monoclinic HfO2 (P21/c), Ti on Hf's site, charge -2, spin 1, about C1 symmetry, nucleus: O with 3 Hf at 2.09 to 2.18 Å and 1 Ti at 2.29 Å, 2.29 Å from the atom with the most spin; hybrid DFT (HSE06); a$_{iso}$(¹⁷O) 1.76 MHz; axial component of the ¹⁷O hyperfine tensor, (A∥ − A$_{iso}$)/2 0.47 MHz; C$_Q$(¹⁷O) -0.55 MHz; EFG asymmetry parameter η 0.84; N↑ − N↓ in the atom's Voronoi cell 0.029 electrons; local s-channel spin population (PAW-sphere projection) -0.001 electrons